First-principles data

compound	symmetry	theory	result
Li3Mg2RuO6	C2/m, No. 12	r2SCAN meta-GGA	density 4.04 g/cm³; energy above competing phases -4 meV/atom; cohesive energy 4.82 eV/atom
HfNbGaC	R3m, No. 160	r2SCAN meta-GGA	volume 15.2 Å³/atom
ThIrCl	P-3m1, No. 164	r2SCAN+rVV10	net magnetic moment 0.00 μB/atom
MgBe2P2	P-3m1, No. 164	r2SCANh	formation energy -0.59 eV/atom
Li2MgSiSe4	P21/c, No. 14	r2SCAN+rVV10	formation energy -1.10 eV/atom
B19 AuCd	Pmma	r2SCAN meta-GGA	shear modulus 18 GPa; Young's modulus 51 GPa
CsIF6	R-3	GGA-PBE	net magnetic moment 0.00 μB/atom
Rb2Fe3Te4	P2, No. 3	r2SCAN+rVV10	formation energy -0.54 eV/atom
PbSb	Fm-3m, No. 225	optB86b-vdW	formation energy 0.09 eV/atom
Y2Zr5O13	P1, No. 1	GGA-PBE	volume 12.2 Å³/atom
Mn4FeCo7Si4	Pmm2	r2SCAN meta-GGA	formation energy -0.44 eV/atom
Ba2LaRuO6	R-3, No. 148	HSE06 hybrid DFT	net magnetic moment 0.00 μB/atom